Simulation summary

At the DFT (r2SCAN) level, FeSeS [Pmn21] (at 300 K) shows a lattice thermal conductivity (a) of 32 W/(m K), a lattice thermal conductivity (b) of 23 W/(m K) and a lattice thermal conductivity (c) of 24 W/(m K).
At the HSE06 + SOC level, CaWON2 [P1, triclinic] shows a undoped conductivity over relaxation time (best conducting, 900 K) of 0.00069 ×10¹⁸ per Ω m s, a undoped conductivity over relaxation time (second, 900 K) of 0.00038 ×10¹⁸ per Ω m s and a undoped conductivity over relaxation time (third, 900 K) of 0.00026 ×10¹⁸ per Ω m s.
According to r²SCAN+rVV10, Cs2KBP2 [C2/m, monoclinic] (at 300 kelvin) has a frequency below which heat is carried (50%) of 22 cm-1 and a frequency below which heat is carried (90%) of 87 cm-1.
At the r²SCAN + SOC level, Ag6TeO6 [R-3] (remark: The undoped crystal's own electrons and holes change the coefficient by 10 μV/K or more up to 10¹⁹ per cm³ at 600 K and up to 10²⁰ at 900 K, and the second set's often at heavier doping and lower temperature too. Those values, of which some even have their sign reversed, hang on the gap, and on giving electrons and holes the same relaxation time. r2SCAN usually makes a gap too narrow. HSE06 gives these bands a gap of 1.20 eV) shows a undoped conductivity over relaxation time (a, 300 K) of 0.0016 ×10¹⁸ per Ω m s, a undoped conductivity over relaxation time (a, 600 K) of 0.23 ×10¹⁸ per Ω m s, a undoped conductivity over relaxation time (a, 900 K) of 1.4 ×10¹⁸ per Ω m s, a undoped conductivity over relaxation time (c, 300 K) of 0.0011 ×10¹⁸ per Ω m s, a undoped conductivity over relaxation time (c, 600 K) of 0.16 ×10¹⁸ per Ω m s and a undoped conductivity over relaxation time (c, 900 K) of 0.97 ×10¹⁸ per Ω m s.
At the DFT (r2SCAN) level, CaAu2(SO4)4 [C2/m, monoclinic] (remark: without LO-TO splitting) shows a top optical phonon of 1316 cm⁻¹.
At the r²SCAN + SOC level, conduction electrons in LaCuSn intermetallic [P63/mmc, hexagonal] (remark: The undoped crystal's own electrons and holes change the coefficient by 10 μV/K or more up to 10²¹ per cm³ at 300 K, up to 10²¹ at 600 K and up to 10²¹ at 900 K, and the second set's often at heavier doping and lower temperature too. Those values hang on the overlap, and on giving electrons and holes the same relaxation time. r2SCAN can close a real gap. HSE06 gives these bands no gap) shows a highest power factor over relaxation time (300 K) of 1.2 ×10¹⁰ W/(m K² s), a highest power factor over relaxation time (600 K) of 6.8 ×10¹⁰ W/(m K² s) and a highest power factor over relaxation time (900 K) of 13 ×10¹⁰ W/(m K² s).
According to hybrid DFT (HSE06), the S 2p3/2 XPS peak of Sr2P2S6 [P21/c, monoclinic] has a binding energy from the valence band top of 160.16 eV.
At the r²SCAN+rVV10 level, Tl3SbS3 [R3m, rhombohedral] shows a vibrational free energy (50 K) of 19 meV/atom, a vibrational free energy (100 K) of 9 meV/atom, a vibrational free energy (200 K) of -24 meV/atom, a vibrational free energy (298 K) of -69 meV/atom, a vibrational free energy (600 K) of -250 meV/atom and a vibrational free energy (1000 K) of -549 meV/atom.
At the r²SCAN + SOC level, SrPtGeO5 [C2/c, monoclinic] (remark: The undoped crystal's own electrons and holes change the coefficient by 10 μV/K or more up to 10¹⁹ per cm³ at 600 K and up to 10²⁰ at 900 K, and the second set's often at heavier doping and lower temperature too. Those values, of which some even have their sign reversed, hang on the gap, and on giving electrons and holes the same relaxation time. r2SCAN usually makes a gap too narrow. HSE06 gives these bands a gap of 1.90 eV) shows a undoped carriers of each sign (600 K) of 8.2e+17 per cm³ and a undoped carriers of each sign (900 K) of 1e+19 per cm³.
According to DFT (r2SCAN), Ag2Zn3F8 (silver zinc fluoride) [C2/m, monoclinic] has an energy above hull of 57 meV/atom, a cohesive energy of 3.42 eV/atom and a density of 5.20 g/cm³.
At the r²SCAN + SOC level, holes in CaTi2O5 [Pbam] shows a Seebeck coefficient at 600 K (doping 1e+18 per cm³) of 824 μV/K, a Seebeck coefficient at 600 K (doping 1e+19 per cm³) of 625 μV/K, a Seebeck coefficient at 600 K (doping 1e+20 per cm³) of 427 μV/K and a Seebeck coefficient at 600 K (doping 1e+21 per cm³) of 229 μV/K.
According to r²SCAN+rVV10, Sr2ZnAsP [Cmc21, orthorhombic] (at 600 kelvin) has a median free path (heat carriers) of 11 nm, a median speed (heat carriers) of 2.4 km/s and a median lifetime (heat carriers) of 3.6 ps.